crystal, case, method, remark, Hirshfeld moment on Na [μB], N↑ − N↓ [μB]
one Na atom on free-standing pristine monolayer 1H-MoTe2, where it lands, r2SCAN+rVV10, the spin state depends on the k-mesh, 0.00, 1